First-principles data

Formula, Case, Method, Remark, Result
a-Ta₂O₅, "reaction Ta-O + HBr → Ta-Br + H-O of one molecule with one Ta-O bond, single typical site: bond length 1.81 Å, Ta under attack with 5 O neighbors, departing O with 2 Ta neighbors and a bond angle of 141°", PBE0-D3(BJ) on r²SCAN+rVV10 geometries, a learned potential made the glass, theoretical electronic gap of the cell at k = 0 before the gas molecule enters 5.52 eV
a-Zn₂SiO₄, "reaction Zn-O + NH3 → Zn-NH2 + H-O of one molecule with one Zn-O bond, d(Zn–O) = 2.01 Å, site selected for a low-lying TS and product, Zn attacked (4 O neighbours), O leaving (1 Si + 2 Zn, at 94° and 143° to the bond)", PBE0-D3(BJ) on r²SCAN+rVV10 geometries, a learned potential made the glass, "theoretical electronic gap of the cell at k = 0 before the gas molecule enters 4.80 eV; theoretical Γ-point band gap of the supercell in the pre-reaction complex 4.92 eV; theoretical E_g (supercell, Γ, product state) 4.84 eV"